- clean W(110), ordered monolayer of the phosphonic acid C11H26NO3P (R-PO(OH)2 → RPO3H* + ½ H2, R = 11-aminoundecyl): optB88-vdW on rev-vdW-DF2 geometries (remark: not checked against measurements; a small difference, which magnifies errors) reaction energy per added molecule (on going from 3.54 to 4.04 per nm², negative if favourable) -3.9 eV, reaction energy per added molecule (on going from 4.04 to 4.72 per nm², negative if favourable) -5.6 eV
- adsorbate-free AlN(10-10), ordered monolayer of the thiol C4H10S (R-SH → RS* + H*, R = butyl, H* on a surface anion): rev-vdW-DF2 (remark: not checked against measurements; a small difference, which magnifies errors) reaction energy per added molecule (on going from 2.59 to 3.24 per nm², negative if favourable) -3.4 eV, reaction energy per added molecule (on going from 3.24 to 4.32 per nm², negative if favourable) -2.9 eV
- bare (010) facet of the β polymorph of Ga2O3, ordered monolayer of the sulfonic acid C12H26O3S (R-SO3H → RSO3* + H*, R = dodecyl, H* on a surface anion): optB88-vdW on rev-vdW-DF2 geometries (remark: not checked against measurements; the uncoated surface has a lower, rebuilt form; a small difference, which magnifies errors) reaction energy per added molecule (on going from 1.46 to 2.91 per nm², negative if favourable) -3.9 eV, reaction energy per added molecule (on going from 2.91 to 4.37 per nm², negative if favourable) -3.9 eV
- α-Al2O3(0001) hydroxylated to 15.3 bridge-bonded OH per nm², ordered monolayer of the aminosilane C10H12F5NSi (O-H* + R-SiMe2(NMe2) → O-SiMe2R* + HNMe2, R = pentafluorophenyl): optB88-vdW on rev-vdW-DF2 geometries (remark: not checked against measurements; a small difference, which magnifies errors) reaction energy per added molecule (on going from 2.04 to 2.56 per nm², negative if favourable) 0.7 eV
- clean Au(111), ordered monolayer of the alkyne C6H10 (R-C≡CH → RCC* + ½ H2, R = butyl): optB88-vdW on rev-vdW-DF2 geometries (remark: not checked against measurements; without the herringbone reconstruction; a small difference, which magnifies errors) reaction energy per added molecule (on going from 3.92 to 4.58 per nm², negative if favourable) 0.0 eV, reaction energy per added molecule (on going from 4.58 to 5.49 per nm², negative if favourable) 0.2 eV
- clean Re(0001), ordered monolayer of the thiol C6H6S (R-SH → RS* + ½ H2, R = phenyl): optB88-vdW on rev-vdW-DF2 geometries (remark: not checked against measurements; a small difference, which magnifies errors; at one density or more, a ring has leant over, and binds through its carbons) reaction energy per added molecule (on going from 3.81 to 4.36 per nm², negative if favourable) -1.3 eV
- bare Ag(111), ordered monolayer of the thiol C11H24OS (R-SH → RS* + ½ H2, R = 11-hydroxyundecyl): optB88-vdW on rev-vdW-DF2 geometries (remark: not checked against measurements; without the metal adatoms that real thiolates bind; a small difference, which magnifies errors) reaction energy per added molecule (on going from 3.97 to 4.63 per nm², negative if favourable) -2.3 eV, reaction energy per added molecule (on going from 4.63 to 5.56 per nm², negative if favourable) -1.9 eV
- clean Rh(111), ordered monolayer of the phosphonic acid C6H6F9O3P (R-PO(OH)2 → RPO3H* + ½ H2, R = 1H,1H,2H,2H-perfluorohexyl): BEEF-vdW on rev-vdW-DF2 geometries (remark: not checked against measurements; a small difference, which magnifies errors) reaction energy per added molecule (on going from 2.30 to 2.68 per nm², negative if favourable) -3.0 eV, reaction energy per added molecule (on going from 2.68 to 3.22 per nm², negative if favourable) -1.2 eV
- clean Cu(100), ordered monolayer of the phosphonic acid C12H24F3O3P (R-PO(OH)2 → RPO3H* + ½ H2, R = 12,12,12-trifluorododecyl): BEEF-vdW on rev-vdW-DF2 geometries (remark: not checked against measurements; a small difference, which magnifies errors) reaction energy per added molecule (on going from 3.16 to 3.94 per nm², negative if favourable) -2.1 eV, reaction energy per added molecule (on going from 3.94 to 4.51 per nm², negative if favourable) -1.7 eV
- clean Ni(111), ordered monolayer of the carboxylic acid C5H10O2 (R-COOH → RCOO* + ½ H2, R = butyl): rev-vdW-DF2 (remark: not checked against measurements; a small difference, which magnifies errors) reaction energy per added molecule (on going from 3.85 to 4.81 per nm², negative if favourable) -1.2 eV, reaction energy per added molecule (on going from 4.81 to 5.50 per nm², negative if favourable) -0.5 eV
- bare (101)-oriented anatase TiO2 substrate, ordered monolayer of the phosphonic acid C11H26NO3P (R-PO(OH)2 → RPO3H* + H*, R = 11-aminoundecyl, H* on a surface anion): BEEF-vdW on rev-vdW-DF2 geometries (remark: not checked against measurements; a small difference, which magnifies errors; at one density or more, protons moved, so the layer isn't quite the equation's product) reaction energy per added molecule (on going from 3.45 to 5.17 per nm², negative if favourable) -1.2 eV
- clean Al(111), ordered monolayer of the amine C4H11N (R-NH2 → RNH2*, R = butyl): optB88-vdW on rev-vdW-DF2 geometries (remark: not checked against measurements; a thicker slab binds a little more weakly; a small difference, which magnifies errors) reaction energy per added molecule (on going from 3.63 to 4.15 per nm², negative if favourable) -0.3 eV, reaction energy per added molecule (on going from 4.15 to 4.84 per nm², negative if favourable) -1.1 eV
- uncoated rutile-phase SnO2(110), ordered monolayer of the thiol C11H24S (R-SH → RS* + H*, R = undecyl, H* on a surface anion): BEEF-vdW on rev-vdW-DF2 geometries (remark: not checked against measurements; sensitive to the slab's thickness; a small difference, which magnifies errors) reaction energy per added molecule (on going from 2.33 to 3.11 per nm², negative if favourable) -1.3 eV, reaction energy per added molecule (on going from 3.11 to 4.66 per nm², negative if favourable) -0.3 eV
- adsorbate-free NiAl(110), ordered monolayer of the carboxylic acid C8H8O2 (R-COOH → RCOO* + ½ H2, R = benzyl): BEEF-vdW on rev-vdW-DF2 geometries (remark: not checked against measurements; a small difference, which magnifies errors) reaction energy per added molecule (on going from 3.46 to 4.33 per nm², negative if favourable) -1.2 eV
- bare wurtzite ZnO(10-10), ordered monolayer of the phosphonic acid C11H25O4P (R-PO(OH)2 → RPO3H* + H*, R = 11-hydroxyundecyl, H* on a surface anion): BEEF-vdW on rev-vdW-DF2 geometries (remark: not checked against measurements; a small difference, which magnifies errors; at one density or more, a proton has passed between the heads, so the equation gives their average form) reaction energy per added molecule (on going from 2.98 to 3.98 per nm², negative if favourable) -2.0 eV
- clean (001) surface of monoclinic ZrO2, ordered monolayer of the sulfonic acid C4H10O3S (R-SO3H → RSO3* + H*, R = butyl, H* on a surface anion): BEEF-vdW on rev-vdW-DF2 geometries (remark: not checked against measurements; the surface may rebuild to a lower form; a small difference, which magnifies errors; at one density or more, includes a rearrangement of the surface) reaction energy per added molecule (on going from 2.48 to 3.73 per nm², negative if favourable) -2.0 eV
- uncoated rutile-phase GeO2(110), ordered monolayer of the amine C12H27N (R-NH2 → RNH2*, R = dodecyl): BEEF-vdW on rev-vdW-DF2 geometries (remark: not checked against measurements; sensitive to the slab's thickness; a small difference, which magnifies errors) reaction energy per added molecule (on going from 2.80 to 3.74 per nm², negative if favourable) -1.3 eV
- adsorbate-free RuO2(110), ordered monolayer of the carboxylic acid C5H10O2 (R-COOH → RCOO* + H*, R = butyl, H* on a surface anion): r2SCAN+rVV10 on rev-vdW-DF2 geometries (remark: not checked against measurements; r2SCAN+rVV10's magnetism here may be an artefact; a small difference, which magnifies errors; at one density or more, without spin, though the layer may be magnetic) reaction energy per added molecule (on going from 2.55 to 3.40 per nm², negative if favourable) -1.5 eV
- adsorbate-free TiN(100), ordered monolayer of the sulfonic acid C18H38O3S (R-SO3H → RSO3* + ½ H2, R = octadecyl): BEEF-vdW on rev-vdW-DF2 geometries (remark: not checked against measurements; a small difference, which magnifies errors) reaction energy per added molecule (on going from 3.20 to 3.74 per nm², negative if favourable) -0.2 eV, reaction energy per added molecule (on going from 3.74 to 4.48 per nm², negative if favourable) -5.2 eV
- bare Co(0001), ordered monolayer of the thiol C11H22S (R-SH → RS* + ½ H2, R = undec-10-enyl): r2SCAN+rVV10 on rev-vdW-DF2 geometries (remark: not checked against measurements; a small difference, which magnifies errors) reaction energy per added molecule (on going from 3.81 to 4.76 per nm², negative if favourable) -2.5 eV, reaction energy per added molecule (on going from 4.76 to 5.44 per nm², negative if favourable) -2.4 eV
- adsorbate-free GaN(10-10), ordered monolayer of the amine C6H7N (R-NH2 → RNH2*, R = phenyl): rev-vdW-DF2 (remark: not checked against measurements; a small difference, which magnifies errors; at one density or more, protons moved, so the layer isn't quite the equation's product) reaction energy per added molecule (on going from 2.43 to 3.04 per nm², negative if favourable) -3.2 eV, reaction energy per added molecule (on going from 3.04 to 4.06 per nm², negative if favourable) -1.8 eV
- 4H-SiC(0001), with one OH on each top Si atom, ordered monolayer of the silanetriol C11H26O3Si (O-H* + R-Si(OH)3 → O-Si(OH)2R* + H2O, R = undecyl): BEEF-vdW on rev-vdW-DF2 geometries (remark: not checked against measurements; on the hexagonally stacked one of this polytype's two terraces; the silanes aren't cross-linked; a small difference, which magnifies errors) reaction energy per added molecule (on going from 3.49 to 4.07 per nm², negative if favourable) 0.1 eV, reaction energy per added molecule (on going from 4.07 to 4.88 per nm², negative if favourable) 4.2 eV
- adsorbate-free TiC(100), ordered monolayer of the thiol C18H38S (R-SH → RS* + ½ H2, R = octadecyl): rev-vdW-DF2 (remark: not checked against measurements; a small difference, which magnifies errors) reaction energy per added molecule (on going from 3.57 to 4.29 per nm², negative if favourable) -0.9 eV, reaction energy per added molecule (on going from 4.29 to 5.36 per nm², negative if favourable) -1.8 eV
- bare Mo(110), ordered monolayer of the carboxylic acid C12H24O3 (R-COOH → RCOO* + ½ H2, R = 11-hydroxyundecyl): optB88-vdW on rev-vdW-DF2 geometries (remark: not checked against measurements; a small difference, which magnifies errors; at one density or more, a carboxylate has bent over, and binds through its carbon too) reaction energy per added molecule (on going from 4.09 to 4.77 per nm², negative if favourable) -3.8 eV
- clean (001) surface of monoclinic HfO2, ordered monolayer of the thiol C6H5F9S (R-SH → RS* + H*, R = 1H,1H,2H,2H-perfluorohexyl, H* on a surface anion): BEEF-vdW on rev-vdW-DF2 geometries (remark: not checked against measurements; the surface may rebuild to a lower form; a small difference, which magnifies errors) reaction energy per added molecule (on going from 2.53 to 3.79 per nm², negative if favourable) -1.1 eV
- adsorbate-free MgO(100), ordered monolayer of the amine C18H39N (R-NH2 → RNH2*, R = octadecyl): rev-vdW-DF2 (remark: not checked against measurements; a small difference, which magnifies errors) reaction energy per added molecule (on going from 3.25 to 3.79 per nm², negative if favourable) -2.1 eV, reaction energy per added molecule (on going from 3.79 to 4.55 per nm², negative if favourable) -2.3 eV
- Si(110) with every atop Si site capped by one H atom, ordered monolayer of the alkene C14H28 (Si-H* + R-CH=CH2 → Si-CH2CH2R*, R = dodecyl): BEEF-vdW on rev-vdW-DF2 geometries (remark: not checked against measurements; a small difference, which magnifies errors) reaction energy per added molecule (on going from 3.19 to 4.79 per nm², negative if favourable) -1.6 eV
- clean Pt(111), ordered monolayer of the thiol C12H23F3S (R-SH → RS* + ½ H2, R = 12,12,12-trifluorododecyl): r2SCAN+rVV10 on rev-vdW-DF2 geometries (remark: not checked against measurements; a small difference, which magnifies errors) reaction energy per added molecule (on going from 3.75 to 4.28 per nm², negative if favourable) -2.0 eV, reaction energy per added molecule (on going from 4.28 to 5.00 per nm², negative if favourable) -1.5 eV
- bare tetragonal SrTiO3(001), TiO2-ended, ordered monolayer of the phosphonic acid C12H27O3P (R-PO(OH)2 → RPO3H* + H*, R = dodecyl, H* on a surface anion): BEEF-vdW on rev-vdW-DF2 geometries (remark: not checked against measurements; a small difference, which magnifies errors; at one density or more, a proton has passed between the heads, so the equation gives their average form) reaction energy per added molecule (on going from 3.30 to 4.95 per nm², negative if favourable) -1.0 eV
- bare Ti(0001), ordered monolayer of the carboxylic acid C13H26O2 (R-COOH → RCOO* + ½ H2, R = dodecyl): rev-vdW-DF2 (remark: not checked against measurements; r2SCAN+rVV10's magnetism here may be an artefact; a small difference, which magnifies errors; at one density or more, a carboxylate has bent over, and binds through its carbon too; at one density or more, without spin, though the layer may be magnetic) reaction energy per added molecule (on going from 3.85 to 4.49 per nm², negative if favourable) -5.7 eV, reaction energy per added molecule (on going from 4.49 to 5.39 per nm², negative if favourable) -3.6 eV